DFT results

1. VMn2Al5 intermetallic in I4/mmm, no. 139, Cd substituting for Mn (Cd_{Mn}), 1 in 8: DFT-PBEsol unit cell dimension a 3.832 Å, unit-cell parameter c 15.15 Å, avg. dopant–NN distance (12 neighbors) 2.702 Å, volume change per atom 2.247 %